First-principles data

The reaction O-WF5* + H2O → O-WF4(OH)* + HF (co-reactant's ligand exchange; following O-H* + WF6 → O-WF5* + HF; the grafted W is bonded to one O of the surface) on SiO2(101) surface (α-cristobalite) bearing 4.9 OH/nm² as single silanols (surface cell area 1.63 nm²) was studied in transition-state theory on rev-vdW-DF2//r2SCAN+rVV10 (remark: r2SCAN+rVV10 missed its lab check on barriers), where its log k (base 10, s⁻¹) referenced to the adsorbed state, T = 300 °C equals 3.9 and its log k (base 10, s⁻¹) referenced to the adsorbed state, T = 400 °C equals 4.9.
The reaction CH(CH3)2* → H* + C3H6(g) (β-hydride elimination; the group's β H atom goes to a surface Si atom that is two bonds from its site) at the two atoms of one dimer (Si-CH(CH3)2 and Si-H) on (001)-(2×1) surface of Si, clean away from the reaction site (surface cell area 2.36 nm²) was studied in transition-state theory on r2SCAN+rVV10 (remark: not checked against measurements; a state with two lone dangling bonds may have a lower, spin-polarized form), where its log10 k (k in s⁻¹) at 400 °C equals 1.0, its log10 k (k in s⁻¹) at 600 °C equals 3.9, its log10 k (k in s⁻¹) at 800 °C equals 5.7 and its log10 k (k in s⁻¹) at 1000 °C equals 6.9.
Within transition-state theory on RPBE//r2SCAN+rVV10, the reaction Br* + H* → HBr(g) (recombinative desorption) at two neighbouring rebonded atoms at a step's foot (Si-Br and Ge-H) on stepped Si(001)-(2×1) with rebonded SB steps, Cl-terminated except at the reaction site (surface cell area 4.73 nm²) (remark: r2SCAN+rVV10 missed its lab check on barriers; the products lie above the transition state; the saddle may be that of another motion) is found to have a log10 k (k in s⁻¹) at 400 °C of -1.4, a log10 k (k in s⁻¹) at 600 °C of 2.2, a log10 k (k in s⁻¹) at 800 °C of 4.4 and a log10 k (k in s⁻¹) at 1000 °C of 5.9.